DFT results

With r²SCAN, we obtain for a ZnIr₂S₄(100) slab (Fd-3m) (remark: may be polar) a surface formation energy of 1.2 J/m^2. Calculations on an AgMg₂InS₄(211) slab (I-42m) with r²SCAN+rVV10 yield a surface formation energy of 0.8 J/m^2. With r²SCAN, we obtain for a Ni₇Pt₄Zn₂In₃N₂(114) slab (P4/mmm) (NM calculation) a surface formation energy of 1.4 J/m^2. With r²SCAN, we obtain for a Sr₂Ni₂GeP(010) slab (P2₁) (NM calculation) a surface formation energy of 1.0 J/m^2. With r²SCAN+rVV10, we obtain for the (001) surface of La2Hf (I4/mmm) a surface formation energy of 0.7 J/m^2. Calculations on an InMo(PO₄)₃(01-12) slab (R-3) with r²SCAN yield a surface formation energy of 0.7 J/m^2. Calculations on a MgSO₃(02-21) slab (R-3) with r²SCAN yield a surface formation energy of 0.5 J/m^2. With r²SCAN, we obtain for a Ba₆Al₂Te₃O₁₈(011) slab (Immm) a surface formation energy of 0.9 J/m^2. Calculations on a Pb₅Hf₄ZrO₁₅(10-17) slab (R3c) with r²SCAN (remark: may be polar) yield a surface formation energy of 1.2 J/m^2. Calculations on the (13-1) surface of Ag4PbHgZn4(AsO4)6 (C2) with r²SCAN (remark: may be polar) yield a surface formation energy of 0.6 J/m^2. Calculations on a TiTaC₂(100) slab (I4₁/amd) with r²SCAN yield a surface formation energy of 1.7 J/m^2. With r²SCAN, we obtain for the (100) surface of Ba2SmSbO6 (Fm-3m) a surface formation energy of 1.1 J/m^2. With r²SCAN, we obtain for a Ca₁₈HfOsMo₄O₃₆(10-12) slab (P-3) a surface formation energy of 1.0 J/m^2. Calculations on a KRh₂O₄(010) slab (Pmmn) with r²SCAN yield a surface formation energy of 0.5 J/m^2. Calculations on the (001) surface of Rb2Co3Ga13 (Pmma) (no spin) with r²SCAN+rVV10 yield a surface formation energy of 0.4 J/m^2. Calculations on the (10-10) surface of LiSiB (P-6m2) with r²SCAN yield a surface formation energy of 1.0 J/m^2.